First-principles data

zinc telluride [F-43m], interstitial Au atom (Au_i), using elemental reference phases for the atomic chemical potentials; DFT-HSE06 (remark: a lower state may be missing; not checked against measurements); formation energy with the Fermi level at midgap: 1.93 eV; favoured charge state with the Fermi energy at the middle of the band gap: 1 e; E_form at the VBM (q = +1): 0.76 eV; E_form at the VBM (q = 0): 2.56 eV; E_form at the VBM (q = -1): 4.46 eV
amorphous In-Ga-Zn oxide (In:Ga:Zn = 3:1:1), In atom (bonded to 6 O at 2.16 to 2.26 Å), defect-free, quenched sample 6; HSE06 on r2SCAN geometries (remark: such values missed their lab check, which had only other elements; a learned potential made the glass; the sign means little, as η is near 1); quadrupole coupling constant C_Q of ¹¹⁵In: -103 MHz
α-cristobalite SiO2(101) surface with a single-silanol density of 4.9 nm⁻², reaction O-Sc(C5H5)2* + O3 → O-Sc(C5H5)(C5H5O3)* (oxidant's insertion; following O-H* + ScCp3 → O-Sc(C5H5)2* + CpH; the grafted Sc is bonded to one O and one OH of the surface), surface supercell of 1.63 nm²; transition-state theory on RPBE//r2SCAN+rVV10 (remark: not checked against measurements; one determinant describes ozone poorly); log rate (base 10, s⁻¹ per free site) with the gas at 1 Torr as the initial state, at 100 °C: -2.3; log rate (base 10, s⁻¹ per free site) with the gas at 1 Torr as the initial state, at 200 °C: -1.6; log rate (base 10, s⁻¹ per free site) with the gas at 1 Torr as the initial state, at 300 °C: -1.1; log rate (base 10, s⁻¹ per free site) with the gas at 1 Torr as the initial state, at 400 °C: -0.8; log10 k (s⁻¹) for barrier crossing from the adsorbed state, 100 °C: 6.5; log10 k (s⁻¹) for barrier crossing from the adsorbed state, 200 °C: 7.7
unsupported (011) nanosheet comprising 3 cationic layers of antipolar Pbca-Hf0.5Zr0.5O2, indexed with a = 10.0 Å, b = 5.2 Å, c = 5.1 Å, alternating Hf/Zr layers, no adsorbates; r2SCAN+rVV10 (remark: not checked against measurements; the film left that phase as it relaxed, and what it became depends on the search); effective coordination number in cation layer 1 from the surface, averaged over both faces: 5.2; effective coordination number in cation layer 2 from the surface, averaged over both faces: 5.7